single W atom adsorbed on the Cu(100) surface at a biaxial tensile strain of 3% by DFT (PBEsol) (remark: not checked against measurements; the adatom is metastable, as it's lower once it enters or rearranges the surface; functionals disagree on its spin) → lowest hopping diffusion barrier 0.899 eV, activation energy for adatom exchange with a surface atom 0.211 eV